CdNa2S4Sn (space group I-4) by LDA → E_f -0.85 eV per atom
ordered Mg0.5Cd0.5SnSb2 (space group I-4) by PBEsol → E_f -0.05 eV per atom
CsLiS (space group R-3m) by HSE06 → E_f -1.08 eV per atom
Al5As4In2Sb3 (space group R3m) by PBEsol → E_f -0.22 eV per atom
BiSb3Se6 (space group Cm) by r2SCAN+D3(BJ) → E_f -0.31 eV per atom
Al2GaNP2 (space group Cm) by PET-MAD-S 1.6 (machine-learned potential) → E_f -0.72 eV per atom
PtTa6W (space group I4/mmm) by LDA (remark: doubtful: it includes the strain energy of another functional's geometry) → E_f -0.19 eV per atom
BiLu2O6P (space group R3m) by HSE06 (remark: doubtful: it includes the strain energy of another functional's geometry) → E_f -2.55 eV per atom
ordered SiS0.5Te1.5 (space group Cm) by rVV10 → E_f -0.13 eV per atom
HfNbSi4W2 (space group Pm) by r2SCAN+SOC → E_f -0.34 eV per atom
ordered Na2CdSTe0.5Se0.5 (space group Cm) by rSCAN (remark: doubtful: it includes the strain energy of another functional's geometry) → E_f -1.04 eV per atom
CoI6Pb2 (space group C2/m) by r2SCAN+rVV10 → E_f -0.81 eV per atom
InO2SZr4 (space group P-6m2) by r2SCAN → E_f -1.78 eV per atom
ordered Ga0.75Al0.25P0.25As0.75 (space group Pmm2) by PBEsol → E_f -0.37 eV per atom
Co4HfSc (space group F-43m) by r2SCAN → E_f -0.18 eV per atom
MgHg4S5 (space group R3m) by LDA → E_f -0.53 eV per atom